Computed values

compound & system & functional & remark & orders of magnitude by which uptake on Ru(0001) is faster than on SiO2 at 150 °C & orders of magnitude by which uptake on Ru(0001) is faster than on SiO2 at 250 °C \\
\hline
clean Ru(0001) vs. amorphous SiO2 with 4.1 OH/nm² & initial uptake of bis(ethylcyclopentadienyl)ruthenium after the inhibitor butanoic acid (100 Pa; a full layer wherever it stays), precursor pressure at the surface 10 Pa & transition-state theory on r²SCAN+rVV10 (no better than guessing on published processes) & this method missed its lab check on sticking probabilities; first steps on ideal surfaces, not a film's selectivity; one patch of a glass that a learned potential made; the slab has a lower form; this approach missed its lab check on selectivity; uptake on Ru(0001) is rough; uptake on SiO2 is rough & -0.6 & -0.1 \\